Compound  Symmetry  Theory  Formation energy [eV atom⁻¹]
LiVTe2  C2/m  r²SCAN  -0.8
La3Rh8Sn  R3m  r²SCAN  -0.6
CsRbVS3  C2/m  r²SCAN+rVV10  -1.4
Cs2NaCaF6  Fm-3m  r²SCAN  -3.0